With r²SCAN, we obtain for Ni_{Pt}^× in Fe2CoPt2Ni3 [P4mm, tetragonal] (32-atom cell, μi = μi(pure element)) a formation energy of 0.16 eV.
Calculations on Al_{i}^× in Ga3Al4As6Sb [Imm2, orthorhombic] (28-atom cell, μi = μi(pure element)) with N12 yield a formation energy of 2.51 eV.
With r2SCAN+rVV10, we obtain for H_{i}^× in TaTe2H [R3m, rhombohedral] (28-atom cell, μi = μi(pure element)) (remark: doubtful: it includes the strain energy of another functional's geometry) a formation energy of 1.97 eV.
Calculations on Ti_{Mo}^× in Ti4MoC4N [R-3m, rhombohedral] (40-atom cell, μi = μi(pure element)) with r²SCAN yield a formation energy of -2.22 eV.
Calculations on Ga_{P}^× (site 2 of 2) in InGa5P2As4 [Pmm2, orthorhombic] (24-atom cell, μi = μi(pure element)) with PBEsol yield a formation energy of 2.17 eV.
With PET-MAD-S 1.6 (machine-learned potential), we obtain for Nb_{Ge}^× in ZrNbCGe [P-3m1, trigonal] (32-atom cell, μi = μi(pure element)) a formation energy of 2.72 eV.
With PBEsol, we obtain for Si_{Ni}^× in YNi2SiP [I4mm, tetragonal] (25-atom cell, μi = μi(pure element)) a formation energy of 1.88 eV.
Calculations on Va_{Ge}^× (site 1 of 4) in Y4Ge7 [P21, monoclinic] (in the yttrium-rich limit, using a cell of 44 atoms) with PBEsol (remark: doubtful: a reported test of magnetic order or of stability may not show what is said of it) yield a formation energy of -0.96 eV.
With r2SCAN+rVV10, we obtain for Va_{Al}^× (site 1 of 5) in Ru2Co2PtAl5 [P4mm, tetragonal] (40-atom cell, μi = μi(pure element)) a formation energy of 2.90 eV.
Calculations on Ge_{Sn}^× (next to 1 Ge, 2 Si and 1 Sn) in Sn5SiGe6 [P1, triclinic] (24-atom cell, μi = μi(pure element)) with PBEsol yield a formation energy of 0.00 eV.
With r²SCAN, we obtain for W_{Ta}^× (site 1 of 2) in a sheet of Ta2WMo2S10 (30-atom cell, μi = μi(pure element)) a formation energy of 0.83 eV.
Calculations on a neutral Pt vacancy (site 3 of 3) in Sr2Pt4PdGa3 [P-4m2] (30-atom cell, from the pure elements) with r²SCAN yield a formation energy of 0.88 eV.
With rev-vdW-DF2, we obtain for Si_{Fe}^× in Fe2Si3 [P-3m1, trigonal] (in the silicon-rich limit, using a cell of 30 atoms) (remark: doubtful: it includes the strain energy of another functional's geometry) a formation energy of 0.83 eV.
Calculations on a neutral La vacancy (next to 1 As, 2 S and 3 Te) in La8AsTe4S3 [R-3m] (32-atom cell, from the pure elements) with r2SCAN+SOC (remark: doubtful: it includes the strain energy of another functional's geometry) yield a formation energy of 2.62 eV.
With optB88-vdW, we obtain for Va_{Os}^× in HfOsAs [P31m, trigonal] (27-atom cell, μi = μi(pure element)) (remark: doubtful: it includes the strain energy of another functional's geometry) a formation energy of -0.80 eV.
With MACE-MPA-0 (machine-learned potential), we obtain for a neutral N vacancy (next to 1 Al and 5 Sc) in Sc4In3AlN8 [Pm] (32-atom cell, from the pure elements) a formation energy of 3.81 eV.